## zinc-blende BeTe
r²SCAN results
mass per unit volume: 5.01 g/cm³
E_coh per atom: 3.50 eV atom⁻¹
lab value: density = 5.09 g/cm³, cohesive energy = 661 kJ/mol, or 3.43 eV per atom (heats of formation)

## HgCd2Te2Se (#36)
G₀W₀@r²SCAN (with r²SCAN's spin-orbit coupling added) results
calculated lowest direct G₀W₀ quasiparticle gap including SOC: 0.85 eV
calculated ΔE_g (direct minus fundamental, SOC-corrected G0W0): 0.00 eV

## MnNi4Ga3 (#166)
r²SCAN results
largest atom-resolved magnetic moment: 3.70 Bohr magnetons
saturation magnetic polarisation J_s: 0.56 T
Fermi-level spin polarization magnitude: 25 %
FM stabilisation energy against the most favourable competing order: 12 meV per magnetic atom

## AuGa26As27 (#216)
r²SCAN results
net magnetic moment μ: 0.00 Bohr magnetons per atom

## ScNbNi2Sn2 (#122), (213) slab, non-spin-polarized
r²SCAN results
remark: may be polar
E_surf: 2.06 J m-2

## Ir16Si15P (Cm), dilute P solute
r²SCAN results
enthalpy of solution of the dopant: -0.75 eV
dopant solution enthalpy ΔH_sol at the solid solubility limit: 0.26 eV
ΔV per solute atom: -0.1 Å3
vacancy–solute binding energy E_b: 0.23 eV

## Cu7Ge (Fm-3m), interstitial H
r²SCAN results
H binding energy (one added atom): -0.49 eV
relaxation volume Ω_rel of an interstitial hydrogen atom: 3.2 Å3
difference in total cell magnetic moment (with minus without one interstitial H atom): 0.00 Bohr magnetons

## Nd2Nb3Si4 (P21/c)
r²SCAN results
bulk modulus B_0: 136 GPa

## CaRh2Si (#62), (101) slab
r²SCAN results
electron work function: 2.77 eV

## Cu2BeSiS4 (I-4), (112) surface
HSE06, as a correction to r²SCAN+rVV10 results
remark: from the mean of two faces 0.9 eV apart
HSE06 ionisation potential (IP): 7.07 eV
EA (HSE06): 4.08 eV

## α-ZrSb2
r²SCAN results
bulk modulus B_0: 86 GPa

## chalcopyrite-type ZnSnSb2
r²SCAN results
mass per unit volume: 5.63 g/cm³
E_hull (compound itself excluded from the hull): -38 meV per atom
E_coh per atom: 2.57 eV atom⁻¹
lab value: density = 5.752 g/cm³ (chalcopyrite, X-ray)